First-principles data

Formula & Case & Method & Remark & E_B(Si 2p3/2) (adsorbate-free surface E_vac = 0, calibrated to one experimental line) [eV] & ΔE_B(Si 2p3/2) relative to the substrate line [eV] \\
\hline
silanol-terminated SiO₂ (α-cristobalite, (101) face) with 4.9 single ≡Si–OH sites per nm² & Si atom (in a molecule with no bond to the surface; bonded to H and 3 N) of intact adsorbed SiH(NMe2)3, 0.61 nm⁻² coverage & PBEsol ΔSCF on r2SCAN+rVV10 geometries & its lab check passed, but had no case like this & 106.13 & -2.28 \\
Si(100)-(2×1):H with H–Si–Si–H dimers & surface Si atom (bonded to H and 2 Si, and to Ru of the adsorbate; 0.4 Å above the adsorbate-free surface's top heavy atom) beside the adsorbed product of the step Si-H* + RuCp2 → Si-Ru(C5H5)* + CpH, 0.85 nm⁻² coverage & PBEsol ΔSCF on r2SCAN+rVV10 geometries & its lab check passed, but had no case like this; the product may have lower forms & 104.11 & 0.12 \\